Simulation summary

r2SCAN gives GePbSn8 (space group P4/m) a maximum phonon frequency at Γ (simulation cell) of 99.45 cm⁻¹.
r2SCAN+D3(BJ) gives BiAs2PS6 (space group Pm) a maximum phonon frequency at Γ (simulation cell) of 498.1 cm⁻¹.